Computed values

Task: estimate the rev-vdW-DF2 result for HfHCp(NH)Cl adsorbed on Hf/N-terminated HfN(100).
Answer: minimum bond length from adsorbed-species hafnium to surface nitrogen 2.30 Å, shortest bond between an Hf atom of the adsorbate and an Hf atom of the surface 3.19 Å, minimum bond length from adsorbed-species chlorine to surface hafnium 2.59 Å, minimum bond length from adsorbed-species hydrogen to surface hafnium 1.94 Å, minimum bond length from adsorbed-species nitrogen to surface hafnium 2.04 Å and longest Hf–C bond in the adsorbed species 2.52 Å